Within PET-OMAD-S (machine-learned potential), trigonal In₆PAs₅ (P3m1, No. 156) (ε_biax = +2.4% in the (0001) plane) is found to have a volume of 28.7 Å³/atom.